Calculations on La$_{Zr}$–La$_{Zr}$ in monoclinic ZrO$_{2}$ (P2$_{1}$/c) (charge -1, spin 1/2, about C1 symmetry, nucleus: Zr with 7 O at 2.07 to 2.20 Å, 2.18 Å from the atom with the most spin) with PBEsol on HSE06 geometries (remark: this charge is never the stable one; the isotropic part is numerically unsure by about 3 MHz; the isotropic part lacks core polarization) yield an isotropic component of the ⁹¹Zr hyperfine tensor of 9.17 MHz.
With r2SCAN on HSE06 geometries, we obtain for O$_{i}$–Zr$_{Hf}$ in polar orthorhombic HfO$_{2}$ (Pca2$_{1}$) (charge +1, spin 1/2, about C1 symmetry, nucleus: Zr with 8 O at 2.05 to 2.30 Å, part of the defect, 2.2 Å from the atom with the most spin) (remark: this charge is never the stable one; the isotropic part is numerically unsure by about 3 MHz; the electron may be partly the host's own; the isotropic part lacks core polarization; in a test radical the isotropic part was over 25% off the all-electron value) an isotropic component of the ⁹¹Zr hyperfine tensor of 5.41 MHz.
Calculations on Sc$_{Hf}$–F$_{O}$ in ordered Hf$_{0.5}$Zr$_{0.5}$O$_{2}$ (Pc) (polar orthorhombic phase, Hf and Zr in alternate (001) planes, charge -1, spin 1/2, on the O site with 2 Hf and 1 Zr at a mean 2.11 Å, about C1 symmetry, nucleus: Zr with 6 O at 2.08 to 2.27 Å and 1 F at 2.34 Å, with the most spin) with PBEsol on HSE06 geometries (remark: hardly checked against measurements for such a metal; much of the isotropic part may be the PAW potential's error; the isotropic part is numerically unsure by about 3 MHz; the orbital term is left out, and may be large; the isotropic part lacks core polarization) yield an isotropic component of the ⁹¹Zr hyperfine tensor of 35.8 MHz.
Calculations on Zr on In's site next to interstitial F in bixbyite In2O3 (Ia-3) (charge +1, spin 1/2, on the In site with 6 O at a mean 2.19 Å, about C1 symmetry, nucleus: Zr with 6 O at 2.08 to 2.19 Å and 1 F at 2.09 Å, part of the defect, 2.14 Å from the atom with the most spin) with DD-PBE0 on HSE06 geometries (remark: a lower, rearranged state exists; the isotropic part is numerically unsure by about 3 MHz; the isotropic part lacks core polarization) yield an isotropic component of the ⁹¹Zr hyperfine tensor of 8.71 MHz.
Calculations on Zr$_{Al}$–C$_{Al}$ in corundum (Al$_{2}$O$_{3}$) (charge +1, spin 1/2, about C3 symmetry, nucleus: Zr with 6 O at 2.00 to 2.10 Å, part of the defect, 3.07 Å from the atom with the most spin) with r2SCAN on HSE06 geometries (remark: this charge is never the stable one; the isotropic part is numerically unsure by about 3 MHz; the isotropic part lacks core polarization; in a test radical the isotropic part was over 25% off the all-electron value) yield an isotropic component of the ⁹¹Zr hyperfine tensor of 5.65 MHz.
Calculations on O$_{i}$–Zr$_{La}$ in A-La$_{2}$O$_{3}$ (charge +2, spin 1/2, about C1 symmetry, nucleus: Zr with 6 O at 2.05 to 2.33 Å, part of the defect, 2.33 Å from the atom with the most spin) with r2SCAN on HSE06 geometries (remark: the isotropic part is numerically unsure by about 3 MHz; the isotropic part lacks core polarization; in a test radical the isotropic part was over 25% off the all-electron value) yield an isotropic component of the ⁹¹Zr hyperfine tensor of 8.54 MHz.
With DD-PBE0 on HSE06 geometries, we obtain for V$_{O}$–N$_{O}$ in zircon-type ZrSiO$_{4}$ (charge 0, spin 1/2, about Cs symmetry, nucleus: Zr with 7 O at 2.06 to 2.24 Å, 3.76 Å from the atom with the most spin) (remark: this charge is never the stable one; the isotropic part is numerically unsure by about 3 MHz; the isotropic part lacks core polarization) an isotropic component of the ⁹¹Zr hyperfine tensor of -22.3 MHz.
With HSE06, we obtain for Zr$_{Y}$–Zr$_{Y}$ in cubic Y$_{2}$O$_{3}$ (Ia$\bar{3}$) (charge -1, spin 1/2, on the Y site with 6 O at a mean 2.28 Å and the Y site with 6 O at a mean 2.28 Å, about C1 symmetry, nucleus: Zr with 6 O at 2.16 to 2.26 Å, part of the defect and with the most spin) (remark: hardly checked against measurements for such a metal; much of the isotropic part may be the PAW potential's error; the isotropic part is numerically unsure by about 3 MHz; the orbital term is left out, and may be large; the isotropic part lacks core polarization) an isotropic component of the ⁹¹Zr hyperfine tensor of -69.1 MHz.